Simulation summary

ordered Hg$_{0.5}$Zn$_{0.5}$O (R$\bar{3}$m)
functional: r2SCAN
electronic contribution to the dielectric constant from r2SCAN: 6.13

NaAlO2 (Pna21)
functional: HSE06
calculated bandgap: 5.75 eV

SrIn$_2$P$_2$ (P6$_3$/mmc), (10$\bar{1}$0) surface
functional: r²SCAN+rVV10
E$_{vac}$ − E$_F$: 3.28 eV

Y$_2$Co$_2$Zn (Immm)
functional: r2SCAN
average energy of a set of vacancies: 1.46 eV

C14 ZrOs$_2$, (10$\bar{1}$1) surface
functional: r2SCAN
surface energy: 2.74 J m-2

LaMg$_4$Al$_2$ (Cmmm)
functional: r2SCAN
crystallographic density D$_x$: 2.91 g cm⁻³
formation energy with respect to competing phases: 23 meV per atom
cohesive energy: 2.78 eV atom⁻¹
total density of states (TDOS) at E$_F$: 0.43 per eV per atom

TiMnBe4 (F-43m), (311) surface
functional: r2SCAN
surface energy: 2.69 J m-2

ordered Zr$_2$Ge$_{0.125}$Si$_{0.875}$ (I422)
functional: r2SCAN
bulk modulus B$_0$: 131 GPa

YMnSi (P4/nmm)
functional: r²SCAN+rVV10
heat of formation: -0.69 eV atom⁻¹

Na$_2$AgAlP$_2$ (Cmce)
functional: r²SCAN+rVV10
mean atomic volume: 19.4 Å3/atom

NiPdTe (P2$_1$/m)
functional: r2SCAN
magnetic moment per atom: 0.00 Bohr magnetons per atom

HgGa2Se2 (R-3m), (0001) surface
functional: HSE06, as a correction to r²SCAN+rVV10
HSE06 depth of the valence band maximum below the vacuum level: 5.63 eV
electron affinity χ of the lowest-energy surface calculated with HSE06: 3.93 eV

SnGe4Te4Se (R3m)
functional: HSE06
calculated lowest direct bandgap: 0.75 eV
calculated band gap with SOC: 0.67 eV

NdMg$_5$Ni (Cmcm), (132) surface, NSP calculation
functional: PBEsol
E$_{vac}$ − E$_F$: 3.44 eV

wolframite-type ScTaO$_4$ (P2/c)
functional: r²SCAN+rVV10, averaged at 300 K
mean hole effective mass m$_h$*: 3.46 m_0

CdBeO$_2$ (I$\bar{4}$2d)
functional: G0W0@r²SCAN
calculated E$_g$,dir − E$_g$ (G0W0, no excitonic effects): 0.11 eV